Computed values

Task: estimate the DFT-PBEsol result for Ga5P3Sb2 in No. 160 (remark: without LO-TO splitting).
Answer: top zone-centre optical mode 354 cm-1

Task: estimate the DFT-PBEsol result for KLiTe in No. 129 (remark: without LO-TO splitting).
Answer: top zone-centre optical mode 339 cm-1

Task: estimate the DFT (r2SCAN) result for Fe2AlSi2 in P-3m1 (remark: without LO-TO splitting).
Answer: top zone-centre optical mode 447 cm-1

Q: What does DFT-PBEsol give for nickel orthogermanate in No. 227 ((001) biaxial strain, ε_∥ = +2%, ε_⊥ = 0) (remark: without LO-TO splitting)?
A: The top zone-centre optical mode is 630 cm-1.

Task: estimate the DFT-PBEsol result for Ru4Al3In9 in P1 (+1.2% biaxial strain in the (001) plane) (remark: without LO-TO splitting).
Answer: top zone-centre optical mode 346 cm-1

Task: estimate the r2SCAN+D3(BJ) result for Ga2Al2Te5Se in No. 8 (remark: without LO-TO splitting).
Answer: top zone-centre optical mode 298 cm-1

Q: What does DFT (r2SCAN) give for Cu2SnSiO6 in No. 25 (sheared by +2.25% between the [100] and [010] axes) (remark: not the ground state; doubtful: it relaxed to a cell whose proportions differ from the given one's by over 8%; without LO-TO splitting)?
A: The top zone-centre optical mode is 960 cm-1.

Q: What does DFT (r2SCAN) give for In2Al3As3Sb2 in R3m (remark: without LO-TO splitting)?
A: The top zone-centre optical mode is 353 cm-1.

Task: estimate the optB88-vdW result for L1₁-ordered PtCu (remark: without LO-TO splitting).
Answer: top zone-centre optical mode 230 cm-1

Q: What does DFT (r2SCAN) give for PdPtF6 in No. 148 (remark: without LO-TO splitting)?
A: The top zone-centre optical mode is 536 cm-1.

Task: estimate the HSE06+D3(BJ) result for monoclinic arsenic(III) selenide in No. 14 (uniaxial [001] strain of -2%) (remark: without LO-TO splitting).
Answer: top zone-centre optical mode 295 cm-1

Q: What does DFT-PBEsol give for CaLaCu in No. 63 (remark: without LO-TO splitting)?
A: The top zone-centre optical mode is 158 cm-1.

Task: estimate the DFT-PBEsol result for Ag2SiSe3 in P21/c (remark: without LO-TO splitting).
Answer: top zone-centre optical mode 446 cm-1

Q: What does DFT-PBEsol give for CaYLiS3 in No. 12 (remark: without LO-TO splitting)?
A: The top zone-centre optical mode is 416 cm-1.

Q: What does SevenNet-l3i5+D3(BJ) (machine-learned potential) give for Ba2HgO2Br2 in No. 12 (remark: without LO-TO splitting)?
A: The top zone-centre optical mode is 609 cm-1.

Task: estimate the DFT (LDA) result for Ag4SSe in P4mm (remark: without LO-TO splitting).
Answer: top zone-centre optical mode 290 cm-1